DFT results

Task: estimate the r2SCAN meta-GGA result for Y3Sc2Sn3 in P63/mcm.
Answer: volume 26.3 Å³ per atom

Q: What does r2SCAN meta-GGA give for orthorhombic NaOH?
A: The density is 2.11 g/cm³, the energy above competing phases is 9 meV/atom and the cohesive energy is 3.52 eV/atom.
Experiment gives NaOH (Cmcm) a density of 2.03 g/cm³ and a cohesive energy of 999.75 kJ/mol (enthalpy of atomisation at 298.15 K).

Task: estimate the GGA-PBE result for UTa5Si3 in C222.
Answer: volume 16.9 Å³ per atom

Q: What does r2SCAN linear response, mean field give for ThNiO₃ in Pm3̄m?
A: The mean-field Néel temperature by linear response is 1054 K.